With r²SCAN+rVV10, we obtain for strontium gallium aluminum selenide (SrGaAlSe4) (space group P4/nbm) (at 300 K) a median speed (heat carriers along the worst direction) of 1.3 km/s and a median lifetime (heat carriers along the worst direction) of 12 ps.

Calculations on SrMg3(CO3)4 (space group R32) with r²SCAN (remark: without LO-TO splitting) yield a top optical phonon of 1531 cm⁻¹.